At the r²SCAN+rVV10 level, the anatase polymorph of TiO2 with 1 O-site vacancy and substitution of 2 Ti by B per 12 formula units (lowest-energy configuration found, zero stress, space group P1) (remark: not checked against measurements) shows a mean distance between boron and its coordinating neighbours of 1.374 angstrom, a minimum first-shell bond length R_min of B of 1.335 angstrom, an effective number of neighbours coordinating boron of 2.9, a max. B displacement from ideal site of 1.17 angstrom, a mean distance between titanium and its coordinating neighbours of 1.919 angstrom and a minimum first-shell bond length R_min of Ti of 1.738 angstrom.
According to r²SCAN+rVV10, the etch step *NH + HBr(g) → Br (on 1 Al) + *NH-H (HBr splitting its H-Br bond) on AlN(10-10), with one F on each top Al and one H on each top N (0.93 nm² cell) has an E_HOMO − E_vac of the slab before reaction of -8.55 eV, a position of the slab's lowest empty level prior to reaction, with the vacuum level set to zero of -3.28 eV and a Δμz per cell (TS − initial surface, z pointing out of the surface) of -0.10 e Å.
According to GGA-PBEsol, vacancy-compensated Ni-doped Pca2₁ ZrO2, Ni on 6.25% of cation sites and vacancies on 3.12% of O sites (zero pressure, one Zr30Ni2O62 SQS) has a mean strain-clamped static permittivity, electronic plus ionic of 27.2, an εaa(0) at fixed strain, a being the long axis of 22.1, a κ along b (static, fixed strain) of 27.5 and a static relative permittivity εr along the polar c-axis at constant strain of 31.9.
According to ωB97M-V/SMD//B3LYP-D4, the transition state in the aqueous oxidation of the Ge-H bond of GeH(GeH3)2-H (a cluster model of germanium) by H2O2 with NH3 (3 further explicit waters, etchant at 1 mol/L, its parts already together, one-step oxidation; at this point: Ge-O forms, H-O forms, Ge-H breaks, O-O breaks and H transfer) (remark: probably too high, as this functional overestimates saddles with a long O-O bond) has a WBI of the Ge–H bond to the leaving group of 0.63, an IAO atomic charge at the Ge centre of 0.17 e, an intrinsic atomic orbital (IAO) charge of the departing hydrogen of 0.06 e and a WBI of the forming Ge–O bond of 0.16.
According to r²SCAN, a H interstitial defect paired with a missing O atom in alpha-quartz SiO2 (P3221, No. 154) (charge +1, atom: Si with 1 H at 1.47 Å and 3 O at 1.62 Å, 1.5 Å from the defect) has a ground-state q_Bader(Si) of 3.09 e and a change in Si Bader charge relative to the perfect crystal of -0.14 e.
According to RPBE//rev-vdW-DF2, the reaction CH3C(CH2)CH2* → tmm* + H* on Mo/N-terminated β-Mo2N(001) (tmm: trimethylenemethane) has an activation barrier relative to the adsorbed reactant of 0.57 eV.
According to harmonic transition-state theory on optB88-vdW//rev-vdW-DF2, H2* + O* → OH* + H* on W(110) (remark: the same calculation in rev-vdW-DF2 missed its lab check on barriers) has a log10 k_fwd (s⁻¹ per site, unit coverages) at 200 °C of 1.9, a log10 k_fwd (s⁻¹ per site, unit coverages) at 300 °C of 3.8, a log10 k_fwd (s⁻¹ per site, unit coverages) at 400 °C of 5.1 and a 300 °C reverse rate constant per site at unit coverages, log10(k/s⁻¹) of 7.4.
At the ωB97M-V/SMD//B3LYP-D4 level, the fifth intermediate in the aqueous cleavage of the Si-N bond of Si(OSiH3)(NH2)2-NHSiH3 (a cluster model of silicon oxynitride) by water (helped by H3PO4) (3 further explicit waters, etchant at 1 mol/L, associative path; at this point: adduct) shows a WBI of the Si–N bond to the leaving group of 0.79, an IAO atomic charge at the Si centre of 1.79 e and an intrinsic atomic orbital (IAO) charge of the departing nitrogen of -1.18 e.